Task: estimate the r2SCAN+rVV10 result for the reaction HfCl4 → HfCl3* + Cl* (dissociative adsorption) on uncovered InAs(110) surface (1.57 nm² supercell).
Answer: TS distance between the Hf and As atoms that become bonded 2.57 angstrom, TS distance between the Cl and In atoms that become bonded 2.42 angstrom, TS bond length of the Hf–Cl bond that is cleaved 3.73 angstrom and lower bound on the imaginary frequency of the transition state 43 cm-1